Crystal & Space group & Method & Volume [Å³ per atom] \\
\hline
Al2AsP & P-4m2 & r²SCAN & 22 \\